{"compound": "ordered KTa₀.₅Nb₀.₅O₃", "space_group": "Pm, No. 6", "system": "biaxially strained by -1.5% in the (001) plane", "method": "DFT (PBEsol)", "a-axis lattice constant [Å]": 3.944, "b lattice parameter [Å]": 3.916, "unit cell dimension c [Å]": 8.139, "calculated density [g/cm^3]": 5.919, "average nearest-neighbour interatomic distance [Å]": 2.084, "shortest bond length from K to its first coordination sphere [Å]": 2.733}
{"compound": "WTa₄C₅", "space_group": "I4/m, No. 87", "system": "uniaxially strained by +1.5% along [001]", "method": "DFT (PBE)", "mean strain normal to the load axis [%]": -0.314}
{"compound": "ordered Sn₀.₈₇₅Si₀.₁₂₅", "space_group": "P3m1, No. 156", "method": "r2SCAN+D3(BJ)-ATM", "volume [Å^3/atom]": 33}
{"compound": "PtHfS₂Se₂", "space_group": "Pm, No. 6", "system": "shear strain of +6.75% between the [010] and [100] directions", "method": "GW (G0W0@PBE)", "calculated band-gap energy [eV]": 1.0}
{"compound": "wurtzite CdS", "space_group": "P63mc", "system": "+1.6% biaxial strain in the (0001) plane", "method": "DFT (PBE)", "out-of-plane strain ε_⊥ for the (0001) orientation [%]": -1.397}
{"compound": "Sn₂CuAg₅", "space_group": "Pmm2, No. 25", "system": "biaxially strained by -3% in the (100) plane", "method": "DFT (PBE)", "remark": "doubtful", "E_strain [meV per atom]": 11.58}
{"compound": "Cs2LiScCl6", "space_group": "R-3m", "system": "+3.6% biaxial strain in the (10-10) plane, other dimensions held", "method": "DFT (PBEsol)", "average nearest-neighbour interatomic distance [Å]": 2.724, "shortest bond length from Sc to its first coordination sphere [Å]": 2.478, "longest Sc bond length in the first coordination shell [Å]": 2.497}
{"compound": "CoAg2Cu", "space_group": "P2/m", "system": "+1.6% biaxial strain in the (010) plane", "method": "MACE-MPA-0 (machine-learned potential)", "volume [Å^3/atom]": 15}
{"compound": "ordered Hf₀.₂₅Zr₀.₇₅S₂", "space_group": "Amm2, No. 38", "method": "MACE-MPA-0+D3(BJ) (machine-learned potential)", "remark": "without LO-TO splitting", "top zone-centre optical mode [1/cm]": 339}
{"compound": "ordered SnHf₀.₅Ti₀.₅O₃", "space_group": "Amm2, No. 38", "system": "uniaxially strained by -1.2% along [001]", "method": "LAK", "remark": "doubtful", "electron effective mass [m₀]": 1.21}
{"compound": "Ru4SnSi3", "space_group": "R3", "method": "MACE-MPA-0 (machine-learned potential)", "remark": "without LO-TO splitting", "top zone-centre optical mode [1/cm]": 391}
{"compound": "NbHfPb₂O₆", "space_group": "P4/mmm, No. 123", "method": "DFT (PBE)", "density of electronic states g(E) within roughly 0.2 eV on either side of the Fermi level [states/eV per atom]": 0.430}